Relaxed structures from a DFT study of these cases:
- N on O's site with added H near the interface of amorphous Al2O3 on amorphous InGaZnO4
- N on O's site near the interface of amorphous Al2O3 on amorphous InGaZnO4

They can include metastable forms and reference structures, such as a clean host or a free molecule. Learned potentials proposed many of the starting structures, and made any amorphous part.

A periodic cell (Al52Ga20HIn20NO157Zn20, charge +3, net moment 1 μB), relaxed in r2SCAN:
271
Lattice="11 0 0 0 11 0 0 0 25.6374" pbc="T T T"
O 10.873 2.687 0.1
O 0.237 10.041 0.061
O 7.462 9.094 0.203
In 2.309 3.915 0.523
Zn 3.6 0.706 0.631
Ga 9.077 3.098 0.66
N 4.659 5.961 0.881
In 3.723 7.981 0.888
Zn 6.51 10.554 0.92
In 9.375 9.027 1.036
Ga 6.439 4.926 1.106
O 1.554 7.973 1.093
O 5.9 3.077 1.151
O 8.409 4.749 1.227
In 0.271 6.332 1.307
O 3.718 5.256 1.555
O 3.326 10.024 1.584
O 3.019 2.29 1.655
O 0.564 0.781 1.814
Zn 1.411 9.923 1.832
Zn 0.323 2.706 2.249
O 0.928 4.545 2.179
O 9.409 2.195 2.252
O 5.674 0.205 2.465
O 9.681 7.343 2.461
O 8.682 10.407 2.487
Ga 5.844 2.025 2.601
Ga 10.175 0.379 3.032
O 6.485 5.586 2.951
O 4.425 7.824 2.951
Zn 8.527 5.686 3.061
O 0.266 9.695 3.45
Ga 2.887 2.027 3.49
O 1.098 6.733 3.552
In 4.227 9.914 3.597
O 7.14 1.959 3.884
O 4.624 2.666 3.872
Ga 10.726 7.949 3.943
Zn 8.83 2.776 3.993
Zn 5.034 4.687 3.977
Ga 1.357 4.9 3.999
O 1.401 2.937 4.087
Zn 2.972 7.108 4.065
O 2.864 0.392 4.272
In 6.101 7.346 4.329
O 9.435 4.515 4.371
In 7.423 10.844 4.362
O 3.213 5.145 4.524
O 5.99 9.393 4.596
O 10.097 1.282 4.674
O 2.927 8.78 5.044
Zn 1.481 10.105 4.966
O 7.988 6.908 5.056
Ga 5.732 2.406 5.549
O 6.225 4.199 5.517
Zn 0.154 2.857 5.672
O 10.694 8.039 5.728
O 8.786 10.039 5.699
O 0.901 4.892 5.863
In 8.305 5.016 6.039
O 6.632 0.917 6.072
O 5.03 6.759 6.073
In 2.824 4.144 6.463
O 4.123 2.38 6.552
In 8.752 8.204 6.722
O 0.916 10.696 6.729
In 9.851 0.468 6.763
Zn 0.324 6.504 6.762
In 3.891 8.274 6.885
Zn 2.763 0.888 6.992
O 1.526 2.547 7.112
O 9.727 2.622 7.068
O 4.173 10.358 7.283
Zn 5.675 5.402 7.388
O 9.466 6.231 7.433
O 1.812 7.614 7.575
O 7.417 4.425 7.83
O 7.022 8.764 7.825
In 6.4 10.789 7.772
Ga 0.872 9.225 7.87
O 4.025 4.519 8.101
O 8.435 0.386 8.366
In 8.053 2.542 8.531
Ga 4.37 2.675 8.54
O 10.157 8.88 8.452
O 6.032 1.87 8.636
In 0.242 3.047 8.753
O 3.29 1.144 9.03
O 4.198 8.278 9.016
Zn 8.531 5.503 9.066
Ga 3.854 10.173 9.186
O 10.924 1.044 9.313
O 5.943 6.085 9.277
O 1.954 9.713 9.34
Zn 2.262 7.551 9.564
O 9.465 3.825 9.653
In 6.293 8.122 9.664
O 5.623 10.397 9.888
Zn 1.618 0.522 9.977
O 1.668 3.884 9.995
Ga 9.988 7.899 10.044
O 8.316 7.065 10.222
Ga 4.669 5.243 10.275
In 9.358 0.18 10.364
O 4.517 3.366 10.394
O 0.48 6.905 10.365
Zn 5.991 1.382 10.563
O 7.921 1.715 10.632
O 3.18 6.338 10.753
Ga 2.851 2.987 11.181
O 9.74 9.34 11.223
O 2.145 1.363 11.603
In 1.187 5.304 11.589
In 9.162 3.013 11.677
O 3.4 9.301 11.759
Zn 7.49 6.317 11.942
Ga 4.21 7.456 11.946
O 5.41 5.882 11.989
O 5.9 8.431 11.954
Zn 5.036 10.298 12.23
O 5.162 1.203 12.267
O 0.018 3.551 12.305
O 10.044 0.978 12.374
O 8.149 4.625 12.46
O 2.775 4.153 12.585
Ga 0.83 1.257 12.849
Ga 9.788 8.91 13.009
O 8.304 7.738 13.232
Ga 2.267 9.107 13.216
Zn 4.36 4.821 13.355
O 0.528 8.257 13.363
O 3.205 7.341 13.466
O 0.531 5.571 13.616
Ga 5.935 1.996 13.685
Ga 6.687 8.448 13.74
O 7.804 2.169 13.752
O 1.453 10.737 13.751
O 5.874 3.806 14.009
O 6.291 10.201 14.043
Al 0.032 3.941 14.088
Al 7.723 4.051 14.067
O 0.59 2.212 14.398
O 9.498 10 14.466
Al 0.648 6.969 14.585
In 9.371 1.116 14.721
O 9.389 3.788 14.872
O 7.435 5.549 15.083
O 3.018 9.233 15.069
O 5.702 7.603 15.186
O 4.08 5.667 15.286
Al 3.607 7.508 15.251
O 5.353 1.449 15.405
Al 1.814 10.448 15.476
O 10.216 7.258 15.56
Al 6.248 10.944 15.637
O 1.948 6.753 15.735
O 3.025 3.305 15.769
Al 5.77 5.688 15.793
O 0.662 4.194 15.928
Al 9.788 9.008 15.91
Al 2.424 4.979 15.969
Al 8.666 6.494 15.976
Al 1.344 2.436 16.086
O 7.886 0.332 16.227
O 2.18 0.907 16.311
O 8.174 8.25 16.256
O 0.385 9.719 16.338
Al 4.561 2.722 16.421
O 10.472 1.87 16.636
Al 9.78 3.58 16.671
O 5.676 4.108 16.788
Al 6.512 8.231 16.848
O 5.55 9.783 16.768
O 8.957 5.19 17.198
O 3.926 7.693 17.202
O 8.068 2.884 17.279
O 6.598 6.419 17.361
Al 7.23 4.394 17.588
O 2.395 5.189 17.744
Al 4.173 9.336 17.749
Al 7.943 1.214 17.757
O 2.697 10.132 17.838
O 4.224 1.886 17.953
O 1.536 2.557 18.043
Al 0.915 9.623 18.047
Al 2.603 6.883 18.085
Al 2.587 0.992 18.158
O 1.235 7.915 18.418
O 10.38 3.614 18.501
O 6.495 0.658 18.648
Al 10.858 1.81 18.633
O 6.858 8.59 18.627
Al 1.226 4.248 18.709
O 10.165 9.191 18.651
O 0.847 0.236 18.848
O 9.26 0.871 18.889
Al 7.241 6.866 19.065
Al 9.48 5.072 19.185
O 8.984 6.827 19.158
Al 10.645 7.521 19.248
O 7.36 4.808 19.314
O 0.268 5.729 19.393
Al 5.014 1.533 19.524
O 4.697 9.355 19.566
Al 6.452 10.12 19.579
O 3.455 6.711 19.682
Al 9.443 10.341 19.766
O 3.317 0.801 19.997
O 2.193 4.121 20.238
O 6.038 6.63 20.371
Al 4.68 7.728 20.4
O 0.509 1.989 20.462
O 5.767 2.871 20.528
O 7.912 9.959 20.607
Al 1.058 0.253 20.703
Al 6.092 4.744 20.717
O 2.071 9.674 20.849
O 5.626 0.303 20.922
O 9.621 4.809 20.941
Al 2.955 5.544 20.908
O 10.828 7.675 20.993
Al 3.807 10.335 21.073
O 10.434 10.546 21.165
Al 1.48 3.027 21.442
Al 0.078 5.855 21.473
O 4.424 4.87 21.686
Al 1.345 8.275 21.702
O 1.857 6.551 21.812
Al 6.478 1.732 21.853
O 4.095 8.462 21.878
O 8.184 2.326 21.959
Al 8.672 4.009 22.103
O 7.131 4.891 22.182
O 0.753 4.248 22.422
Al 7.827 9.96 22.368
O 1.214 0.462 22.503
O 2.862 2.506 22.479
Al 4.197 3.558 22.877
Al 10.723 10.403 22.936
O 3.977 10.915 22.91
O 6.422 9.197 23.011
O 7.201 0.484 23.129
O 10.302 6.15 23.118
O 5.587 2.537 23.247
O 9.204 9.244 23.169
Al 2.608 0.959 23.334
O 0.718 8.912 23.259
Al 8.776 1.821 23.647
Al 4.17 8.082 23.594
O 9.417 3.644 23.681
Al 6.735 5.702 23.69
Al 9.528 7.567 23.745
Al 5.526 10.671 23.828
Al 10.902 4.632 23.904
O 5.418 6.859 23.912
O 10.112 0.723 24.027
O 7.885 6.992 24.127
O 3.701 4.149 24.496
O 2.728 7.966 24.532
Al 6.615 8.227 24.503
H 4.245 4.893 24.813
O 6.484 4.445 24.852
O 5.015 9.158 24.904
O 2.099 1.08 24.995
Al 6.193 2.592 25.032
Al 1.058 8.503 24.992
O 7.92 2.098 25.194
O 0.898 5.178 25.24
O 5.432 0.819 25.267
O 10.367 7.664 25.327
Al 0.339 0.917 25.529

A periodic cell (Al52Ga20HIn20NO157Zn20, charge +4), relaxed in r2SCAN:
271
Lattice="11 0 0 0 11 0 0 0 25.6374" pbc="T T T"
O 0.308 10.037 0.024
O 10.903 2.655 0.087
O 7.464 9.076 0.227
In 1.973 3.498 0.295
Zn 3.68 0.721 0.674
Ga 9.118 3.095 0.672
In 3.718 8.078 0.843
Zn 6.576 10.566 0.944
N 4.728 6.007 0.953
Ga 6.593 4.898 1.145
O 1.561 7.943 1.057
In 9.371 8.954 1.061
O 5.979 3.085 1.194
O 8.519 4.764 1.251
O 3.861 5.23 1.309
In 0.316 6.27 1.284
O 3.299 10.042 1.576
O 3.069 2.304 1.656
O 0.55 0.776 1.808
Zn 1.4 9.912 1.815
O 0.979 4.467 2.131
O 9.407 2.186 2.253
O 5.601 0.211 2.397
Zn 0.288 2.668 2.441
O 9.734 7.297 2.467
O 8.698 10.369 2.477
Ga 5.875 2.001 2.617
O 4.466 7.784 2.886
Ga 10.193 0.32 3.05
O 6.534 5.555 2.968
Zn 8.594 5.69 3.15
O 0.297 9.664 3.446
Ga 2.933 2.008 3.481
O 1.167 6.697 3.494
In 4.258 9.894 3.576
O 7.174 1.852 3.881
O 4.665 2.637 3.893
Ga 1.441 4.871 3.945
Ga 10.798 7.904 3.933
Zn 8.816 2.732 4.016
O 1.45 2.914 4.111
Zn 5.142 4.638 4.073
Zn 3.033 7.086 4.053
O 2.889 0.363 4.239
In 6.149 7.317 4.335
O 9.488 4.444 4.404
In 7.491 10.794 4.418
O 3.292 5.122 4.45
O 6.043 9.357 4.519
O 10.128 1.259 4.667
O 2.986 8.752 5.02
Zn 1.528 10.083 4.963
O 8.038 6.842 5.053
O 6.324 4.097 5.54
Ga 5.735 2.333 5.585
Zn 0.148 2.904 5.681
O 10.741 7.993 5.71
O 8.867 10.016 5.734
O 0.971 4.902 5.81
O 6.624 0.84 6.078
In 8.368 4.952 6.088
O 5.066 6.721 6.065
In 2.848 4.116 6.444
O 4.115 2.342 6.547
In 8.807 8.17 6.738
O 0.965 10.674 6.721
In 9.908 0.474 6.811
Zn 0.381 6.48 6.766
In 3.927 8.248 6.892
Zn 2.759 0.871 7.018
O 9.705 2.644 7.047
O 1.516 2.555 7.113
O 4.183 10.331 7.286
Zn 5.705 5.411 7.446
O 9.53 6.196 7.443
O 1.855 7.602 7.571
O 7.051 8.726 7.821
In 6.423 10.759 7.804
O 7.435 4.45 7.877
Ga 0.911 9.209 7.876
O 4.047 4.501 8.064
O 8.447 0.386 8.368
O 10.192 8.861 8.442
Ga 4.378 2.673 8.548
O 6.039 1.866 8.624
In 8.055 2.544 8.55
In 0.261 3.048 8.769
O 3.302 1.137 9.031
O 4.222 8.262 9.022
Zn 8.588 5.499 9.098
O 10.938 1.011 9.231
Ga 3.869 10.155 9.193
O 5.947 6.08 9.323
O 1.973 9.702 9.351
Zn 2.291 7.528 9.569
O 9.488 3.805 9.665
In 6.317 8.116 9.682
O 5.645 10.387 9.877
Zn 1.622 0.516 9.973
O 1.684 3.888 10.004
Ga 10.017 7.902 10.054
O 8.344 7.065 10.229
Ga 4.7 5.24 10.349
In 9.379 0.189 10.358
O 4.527 3.368 10.395
O 0.504 6.899 10.366
Zn 6 1.367 10.563
O 7.924 1.716 10.629
O 3.199 6.335 10.779
Ga 2.863 2.984 11.186
O 9.756 9.346 11.218
O 2.134 1.367 11.592
In 1.202 5.306 11.609
In 9.159 3.004 11.699
O 3.409 9.313 11.768
O 5.422 5.893 12.039
Zn 7.512 6.33 11.962
Ga 4.217 7.469 11.968
O 5.907 8.439 11.961
O 10.06 0.986 12.322
O 5.168 1.209 12.266
O 0.015 3.569 12.318
Zn 5.032 10.305 12.275
O 8.149 4.628 12.462
O 2.787 4.145 12.592
Ga 0.827 1.269 12.848
Ga 9.79 8.93 13.009
O 8.31 7.754 13.236
Ga 2.261 9.118 13.216
Zn 4.356 4.817 13.385
O 0.522 8.268 13.372
O 3.192 7.355 13.474
O 0.556 5.579 13.639
Ga 5.946 1.997 13.686
O 1.448 10.75 13.746
O 7.821 2.172 13.751
Ga 6.691 8.455 13.751
O 5.879 3.803 14.013
O 6.285 10.21 14.049
Al 0.02 3.955 14.099
Al 7.718 4.065 14.073
O 0.55 2.207 14.405
O 9.485 10.021 14.463
Al 0.643 6.986 14.6
In 9.37 1.129 14.758
O 9.378 3.814 14.883
O 7.421 5.566 15.083
O 3.012 9.251 15.072
O 5.689 7.617 15.188
O 4.068 5.678 15.286
Al 3.603 7.527 15.254
O 5.348 1.459 15.404
Al 1.802 10.463 15.473
O 10.205 7.272 15.57
Al 6.242 10.956 15.643
O 3.01 3.313 15.765
Al 5.758 5.703 15.798
O 1.942 6.774 15.757
O 0.65 4.199 15.936
Al 9.77 9.025 15.911
Al 2.413 4.988 15.965
Al 8.654 6.506 15.979
Al 1.328 2.446 16.091
O 7.877 0.341 16.245
O 2.165 0.919 16.312
O 8.155 8.263 16.253
O 0.367 9.74 16.331
Al 4.547 2.729 16.419
O 10.452 1.881 16.648
Al 9.761 3.592 16.68
O 5.657 4.119 16.787
O 5.542 9.801 16.773
Al 6.494 8.244 16.852
O 8.937 5.2 17.206
O 3.921 7.713 17.197
O 8.05 2.897 17.286
O 6.58 6.43 17.364
Al 7.205 4.404 17.593
O 2.38 5.202 17.738
Al 4.153 9.36 17.736
Al 7.924 1.23 17.772
O 2.674 10.145 17.838
O 4.207 1.898 17.955
O 1.517 2.565 18.047
Al 2.575 6.904 18.05
Al 0.891 9.643 18.04
Al 2.569 1.004 18.161
O 1.205 7.931 18.401
O 10.367 3.626 18.505
Al 10.841 1.82 18.641
O 6.84 8.6 18.633
O 10.133 9.213 18.636
O 6.475 0.682 18.667
Al 1.209 4.263 18.692
O 0.826 0.246 18.86
O 9.241 0.891 18.905
Al 7.218 6.875 19.066
Al 9.455 5.083 19.174
O 8.961 6.838 19.151
Al 10.614 7.543 19.221
O 7.327 4.816 19.322
O 0.245 5.744 19.395
Al 4.987 1.551 19.532
O 4.679 9.383 19.552
Al 6.432 10.135 19.576
O 3.43 6.739 19.66
Al 9.424 10.354 19.771
O 3.296 0.814 20
O 2.186 4.14 20.214
O 6.013 6.643 20.373
Al 4.661 7.75 20.368
O 0.491 1.993 20.479
O 5.723 2.89 20.558
O 7.887 9.976 20.613
Al 1.043 0.263 20.718
Al 6.059 4.766 20.724
O 5.595 0.317 20.943
O 9.584 4.822 20.93
Al 2.932 5.572 20.883
O 2.061 9.692 20.861
O 10.802 7.705 20.962
Al 3.799 10.351 21.071
O 10.417 10.556 21.174
Al 1.471 3.055 21.413
Al 0.052 5.883 21.417
O 4.386 4.905 21.701
Al 1.315 8.289 21.679
O 1.833 6.574 21.791
Al 6.433 1.755 21.875
O 4.106 8.49 21.856
O 8.145 2.338 21.97
Al 8.633 4.023 22.09
O 7.091 4.902 22.202
O 2.851 2.494 22.425
O 0.74 4.28 22.385
Al 7.788 9.979 22.369
O 1.193 0.442 22.544
Al 4.15 3.578 22.871
Al 10.696 10.396 22.942
O 3.958 10.922 22.949
O 6.394 9.208 23.039
O 7.163 0.501 23.142
O 10.268 6.193 23.066
O 0.676 8.886 23.246
O 9.166 9.267 23.175
Al 2.594 0.985 23.331
O 5.545 2.58 23.29
Al 8.772 1.84 23.641
Al 4.186 8.129 23.566
O 9.41 3.661 23.661
Al 6.701 5.712 23.712
Al 9.505 7.593 23.733
Al 10.856 4.696 23.828
Al 5.519 10.701 23.85
O 10.085 0.717 24.046
O 5.387 6.874 23.963
O 7.865 7 24.131
O 3.485 4.162 24.446
H 3.426 5.125 24.501
O 2.736 7.954 24.495
Al 6.607 8.237 24.525
O 6.488 4.474 24.905
O 5.003 9.182 24.929
O 2.101 1.254 25.008
Al 1.056 8.48 24.963
Al 6.206 2.616 25.058
O 7.941 2.128 25.198
O 0.851 5.142 25.192
O 5.455 0.845 25.284
O 10.358 7.661 25.317
Al 0.316 0.876 25.525

A periodic cell (Al52Ga20HIn20NO157Zn20, charge +4, net moment 2 μB), relaxed in r2SCAN:
271
Lattice="11 0 0 0 11 0 0 0 25.6374" pbc="T T T"
O 0.271 10.035 0.038
O 10.961 2.656 0.085
O 7.473 9.081 0.216
In 2.029 3.59 0.357
Ga 9.181 3.063 0.644
Zn 3.649 0.72 0.654
N 4.332 5.88 0.813
In 3.683 8.088 0.86
Zn 6.548 10.538 0.939
In 9.381 8.983 1.042
O 1.532 7.957 1.073
O 5.978 3.046 1.184
O 8.601 4.731 1.249
Ga 6.714 4.788 1.152
In 0.282 6.276 1.284
O 3.55 5.2 1.499
O 3.292 10.056 1.594
O 3.055 2.287 1.671
O 0.558 0.766 1.816
Zn 1.39 9.91 1.829
O 9.415 2.151 2.234
O 0.894 4.475 2.164
O 5.626 0.181 2.426
Zn 0.303 2.648 2.438
O 9.719 7.32 2.457
O 8.691 10.361 2.489
Ga 5.868 1.975 2.618
O 6.487 5.571 2.831
O 4.453 7.81 2.866
Ga 10.181 0.323 3.048
Zn 8.585 5.743 3.163
Ga 2.924 2.007 3.496
O 1.15 6.708 3.5
O 0.289 9.674 3.46
In 4.239 9.905 3.593
O 7.178 1.871 3.868
O 4.66 2.642 3.877
Ga 10.784 7.918 3.926
Zn 8.827 2.743 3.983
Zn 5.096 4.652 3.992
Ga 1.406 4.882 3.957
Zn 3.017 7.085 4.037
O 1.448 2.921 4.119
O 2.887 0.376 4.282
In 6.111 7.332 4.309
O 9.466 4.459 4.386
In 7.463 10.802 4.4
O 3.264 5.129 4.473
O 6.012 9.364 4.56
O 10.124 1.269 4.664
O 8.002 6.831 4.978
O 2.965 8.749 5.013
Zn 1.513 10.087 4.973
O 6.302 4.143 5.466
Ga 5.735 2.372 5.57
Zn 0.146 2.895 5.685
O 10.701 7.989 5.703
O 8.838 10.023 5.72
O 0.941 4.903 5.822
O 6.621 0.874 6.068
In 8.335 4.953 6.061
O 5.053 6.737 6.052
In 2.835 4.133 6.448
O 4.121 2.37 6.543
In 8.781 8.181 6.726
O 0.941 10.678 6.725
In 9.887 0.475 6.795
Zn 0.347 6.487 6.765
In 3.908 8.257 6.882
Zn 2.763 0.884 7.002
O 9.702 2.643 7.05
O 1.517 2.558 7.116
O 4.17 10.34 7.274
Zn 5.684 5.43 7.429
O 9.475 6.206 7.419
O 1.83 7.608 7.564
O 7.399 4.43 7.841
O 7.03 8.731 7.802
In 6.41 10.768 7.782
Ga 0.893 9.218 7.883
O 4.038 4.517 8.069
O 8.438 0.383 8.361
O 10.174 8.857 8.438
In 8.046 2.541 8.544
Ga 4.374 2.682 8.546
O 6.031 1.865 8.627
In 0.246 3.053 8.766
O 3.299 1.141 9.022
O 4.209 8.266 9.008
Zn 8.533 5.501 9.077
O 10.93 1.022 9.244
Ga 3.861 10.161 9.183
O 5.95 6.087 9.308
O 1.965 9.709 9.35
Zn 2.281 7.53 9.56
O 9.464 3.819 9.653
In 6.307 8.128 9.674
O 5.642 10.383 9.859
Zn 1.62 0.527 9.967
O 1.672 3.893 9.998
Ga 10.003 7.899 10.05
O 8.328 7.068 10.22
Ga 4.694 5.248 10.331
In 9.373 0.187 10.358
O 4.518 3.376 10.39
O 0.493 6.899 10.355
Zn 5.996 1.355 10.559
O 7.921 1.714 10.625
O 3.195 6.343 10.769
Ga 2.854 2.995 11.184
O 9.749 9.343 11.214
O 2.135 1.373 11.59
In 1.19 5.309 11.601
In 9.153 3.008 11.692
O 3.407 9.316 11.764
O 5.42 5.895 12.024
Zn 7.507 6.333 11.958
Ga 4.215 7.471 11.96
O 5.904 8.444 11.958
O 10.054 0.982 12.328
O 5.168 1.208 12.263
O 0.014 3.557 12.311
Zn 5.023 10.306 12.289
O 8.151 4.633 12.462
O 2.779 4.157 12.588
Ga 0.824 1.271 12.843
Ga 9.788 8.932 13.008
O 8.308 7.756 13.233
Ga 2.26 9.117 13.213
Zn 4.355 4.825 13.378
O 0.522 8.269 13.364
O 3.196 7.355 13.469
O 0.526 5.581 13.622
Ga 5.944 2.001 13.682
O 7.817 2.175 13.744
Ga 6.689 8.456 13.749
O 1.45 10.752 13.742
O 5.877 3.808 14.009
Al 0.019 3.952 14.094
Al 7.719 4.066 14.071
O 6.282 10.21 14.051
O 0.553 2.206 14.403
O 9.489 10.021 14.464
Al 0.639 6.982 14.588
In 9.37 1.132 14.748
O 9.378 3.805 14.882
O 7.426 5.567 15.083
O 3.012 9.25 15.069
O 5.694 7.617 15.19
O 4.072 5.68 15.286
Al 3.599 7.524 15.252
O 5.35 1.461 15.402
Al 1.805 10.465 15.468
O 10.207 7.273 15.566
Al 6.243 10.958 15.643
O 1.94 6.768 15.736
O 3.015 3.316 15.766
Al 5.762 5.704 15.799
O 0.655 4.201 15.926
Al 9.777 9.025 15.91
Al 2.416 4.991 15.966
Al 8.658 6.508 15.98
Al 1.333 2.447 16.088
O 7.879 0.347 16.24
O 2.17 0.919 16.311
O 8.162 8.265 16.256
O 0.375 9.738 16.332
Al 4.552 2.732 16.418
O 10.46 1.884 16.649
Al 9.766 3.593 16.679
O 5.664 4.12 16.787
O 5.546 9.8 16.776
Al 6.501 8.244 16.854
O 8.944 5.202 17.206
O 3.919 7.711 17.201
O 8.057 2.9 17.291
O 6.587 6.429 17.367
Al 7.211 4.407 17.596
O 2.383 5.206 17.739
Al 4.161 9.356 17.743
Al 7.932 1.23 17.769
O 2.686 10.149 17.844
O 4.215 1.899 17.955
O 1.527 2.568 18.046
Al 0.904 9.643 18.04
Al 2.591 6.901 18.077
Al 2.578 1.006 18.159
O 1.221 7.932 18.41
O 10.377 3.63 18.505
Al 10.85 1.823 18.637
O 6.844 8.597 18.635
O 10.146 9.213 18.637
O 6.484 0.679 18.663
Al 1.222 4.262 18.701
O 0.835 0.248 18.858
O 9.249 0.891 18.903
Al 7.227 6.873 19.071
Al 9.466 5.085 19.175
O 8.972 6.84 19.15
Al 10.626 7.545 19.226
O 7.337 4.822 19.325
O 0.259 5.745 19.402
Al 4.999 1.552 19.53
O 4.688 9.379 19.564
Al 6.442 10.134 19.576
O 3.451 6.728 19.677
Al 9.434 10.355 19.768
O 3.309 0.819 20.006
O 2.204 4.139 20.221
O 6.031 6.644 20.39
Al 4.675 7.747 20.387
O 0.505 1.999 20.476
O 5.743 2.89 20.55
O 7.898 9.973 20.611
Al 1.053 0.267 20.714
Al 6.074 4.764 20.735
O 5.614 0.318 20.941
O 9.593 4.828 20.931
Al 2.947 5.567 20.907
O 2.07 9.694 20.861
O 10.811 7.707 20.967
Al 3.807 10.352 21.073
O 10.426 10.561 21.171
Al 1.485 3.053 21.42
Al 0.064 5.885 21.42
O 4.404 4.894 21.72
Al 1.324 8.293 21.683
O 1.843 6.58 21.797
Al 6.465 1.754 21.859
O 4.108 8.486 21.872
O 8.175 2.339 21.955
Al 8.656 4.024 22.097
O 7.106 4.891 22.22
O 0.753 4.284 22.385
Al 7.802 9.979 22.367
O 1.204 0.452 22.534
O 2.856 2.508 22.459
Al 4.177 3.566 22.893
Al 10.707 10.405 22.938
O 3.973 10.927 22.941
O 6.403 9.221 23.044
O 7.193 0.507 23.138
O 10.279 6.19 23.068
O 0.684 8.896 23.25
O 9.178 9.268 23.171
Al 2.603 0.978 23.335
O 5.599 2.583 23.273
Al 8.776 1.829 23.629
Al 4.178 8.109 23.581
O 9.428 3.659 23.67
Al 6.715 5.722 23.715
Al 9.516 7.594 23.726
Al 10.877 4.696 23.834
Al 5.526 10.694 23.843
O 5.406 6.882 23.946
O 10.1 0.723 24.047
O 7.879 7.003 24.13
O 3.626 4.033 24.537
O 2.732 8.003 24.523
Al 6.614 8.236 24.521
O 6.472 4.508 24.948
H 4.067 4.818 24.912
O 5.011 9.164 24.947
O 2.116 1.185 25.011
Al 6.2 2.588 25.046
Al 1.042 8.488 24.973
O 7.948 2.144 25.186
O 0.857 5.157 25.202
O 5.455 0.832 25.28
O 10.356 7.658 25.312
Al 0.345 0.875 25.528
